1. ordered Cd0.5Zn0.5Se0.25Te0.75 (space group P-4m2, tetragonal), Br incorporated on the Te sublattice (next to 4 Cd), substitution level 1/12: DFT-r2SCAN length of lattice vector a 4.388 Å, length of lattice vector c 12.61 Å, mean dopant–neighbour distance over the 4 closest atoms 2.883 Å, volume change per atom 0.641 %
2. V5CsSe8 (space group C2/m, monoclinic), I incorporated on the Se sublattice (site 4 of 4), substitution level 1/24: DFT-PBEsol (remark: doubtful) length of lattice vector a 18.29 Å, unit-cell edge length b 3.470 Å, length of lattice vector c 9.186 Å, mean dopant–neighbour distance over the 3 closest atoms 2.770 Å, volume change per atom 1.969 %